Q: What does HSE06 + Boltzmann transport with a constant mean free path give for orthorhombic V2P (Pnma, No. 62) (r2SCAN-relaxed structure, b < a < c) (remark: not checked against measurements)?
A: The transverse orbital magnetoresistance Δρ/ρ (averaged over three axes, with field times mean free path at 100 T nm) is 2.4 %, the transverse orbital magnetoresistance Δρ/ρ (averaged over three axes, with field times mean free path at 1000 T nm) is 46 %, the longitudinal orbital magnetoresistance Δρ/ρ (averaged over three axes, with field times mean free path at 100 T nm) is 1.3 % and the longitudinal orbital magnetoresistance Δρ/ρ (averaged over three axes, with field times mean free path at 1000 T nm) is 23 %.

Q: What does HSE06 + Boltzmann transport with a constant mean free path give for B19 Mg0.5Cd0.5 (r2SCAN-relaxed structure, b < a < c) (remark: not checked against measurements)?
A: The transverse orbital magnetoresistance Δρ/ρ (averaged over three axes, with field times mean free path at 100 T nm) is 3.6 %, the transverse orbital magnetoresistance Δρ/ρ (averaged over three axes, with field times mean free path at 1000 T nm) is 81 %, the longitudinal orbital magnetoresistance Δρ/ρ (averaged over three axes, with field times mean free path at 100 T nm) is 1.6 % and the longitudinal orbital magnetoresistance Δρ/ρ (averaged over three axes, with field times mean free path at 1000 T nm) is 33 %.

Task: estimate the r2SCAN + SOC + Boltzmann transport with a constant mean free path result for hexagonal LuAuAl (P-62m, No. 189) (r2SCAN-relaxed structure) (remark: not checked against measurements).
Answer: transverse orbital magnetoresistance Δρ/ρ (averaged over three axes, with field times mean free path at 100 T nm) 1.6 %, transverse orbital magnetoresistance Δρ/ρ (averaged over three axes, with field times mean free path at 1000 T nm) 36 %, longitudinal orbital magnetoresistance Δρ/ρ (averaged over three axes, with field times mean free path at 100 T nm) 0.61 % and longitudinal orbital magnetoresistance Δρ/ρ (averaged over three axes, with field times mean free path at 1000 T nm) 13 %

Task: estimate the r2SCAN + SOC + Boltzmann transport with a constant mean free path result for orthorhombic RbHg2 (Imma, No. 74) (r2SCAN-optimized geometry with lattice parameters a < b < c) (remark: not checked against measurements).
Answer: transverse orbital magnetoresistance Δρ/ρ (averaged over three axes, with field times mean free path at 100 T nm) 1.9 %, transverse orbital magnetoresistance Δρ/ρ (averaged over three axes, with field times mean free path at 1000 T nm) 50 %, longitudinal orbital magnetoresistance Δρ/ρ (averaged over three axes, with field times mean free path at 100 T nm) 1.6 % and longitudinal orbital magnetoresistance Δρ/ρ (averaged over three axes, with field times mean free path at 1000 T nm) 28 %

Task: estimate the r2SCAN + Boltzmann transport with a constant mean free path result for hexagonal YMgTl (P-62m, No. 189) (r2SCAN-relaxed structure) (remark: not checked against measurements).
Answer: transverse orbital magnetoresistance Δρ/ρ (averaged over three axes, with field times mean free path at 100 T nm) 2.2 %, transverse orbital magnetoresistance Δρ/ρ (averaged over three axes, with field times mean free path at 1000 T nm) 110 %, longitudinal orbital magnetoresistance Δρ/ρ (averaged over three axes, with field times mean free path at 100 T nm) 0.60 % and longitudinal orbital magnetoresistance Δρ/ρ (averaged over three axes, with field times mean free path at 1000 T nm) 12 %

Task: estimate the r2SCAN + Boltzmann transport with a constant mean free path result for Zr2InC MAX phase (P63/mmc) (r2SCAN structure) (remark: not checked against measurements).
Answer: transverse orbital magnetoresistance Δρ/ρ (averaged over three axes, with field times mean free path at 100 T nm) 1.9 %, transverse orbital magnetoresistance Δρ/ρ (averaged over three axes, with field times mean free path at 1000 T nm) 60 %, longitudinal orbital magnetoresistance Δρ/ρ (averaged over three axes, with field times mean free path at 100 T nm) 0.29 % and longitudinal orbital magnetoresistance Δρ/ρ (averaged over three axes, with field times mean free path at 1000 T nm) 5.4 %

Q: What does r2SCAN + SOC + Boltzmann transport with a constant mean free path give for hexagonal Sc2Ru12P7 (P-6, No. 174) (r2SCAN-relaxed structure) (remark: not checked against measurements)?
A: The transverse orbital magnetoresistance Δρ/ρ (averaged over three axes, with field times mean free path at 100 T nm) is 2.0 %, the transverse orbital magnetoresistance Δρ/ρ (averaged over three axes, with field times mean free path at 1000 T nm) is 60 %, the longitudinal orbital magnetoresistance Δρ/ρ (averaged over three axes, with field times mean free path at 100 T nm) is 1.1 % and the longitudinal orbital magnetoresistance Δρ/ρ (averaged over three axes, with field times mean free path at 1000 T nm) is 26 %.

Q: What does PBEsol + Boltzmann transport with a constant mean free path give for cubic NiHg4 (Im-3m, No. 229) (r2SCAN-relaxed structure) (remark: not checked against measurements)?
A: The transverse orbital magnetoresistance Δρ/ρ (averaged over three axes, with field times mean free path at 100 T nm) is 2.1 %, the transverse orbital magnetoresistance Δρ/ρ (averaged over three axes, with field times mean free path at 1000 T nm) is 89 %, the longitudinal orbital magnetoresistance Δρ/ρ (averaged over three axes, with field times mean free path at 100 T nm) is 1.2 % and the longitudinal orbital magnetoresistance Δρ/ρ (averaged over three axes, with field times mean free path at 1000 T nm) is 20 %.